Computed values

PdPtSb2Se2(1 1 0) surface [Pca21, no. 29] by r2SCAN+rVV10 → surface energy 0.72 J/m2
CsNb3Sn5 [P6/mmm, no. 191] by r2SCAN+rVV10 → density 7.34 g/cm³, energy above competing phases 54 meV/atom, cohesive energy 4.47 eV/atom, states at Fermi level 0.30 per eV per atom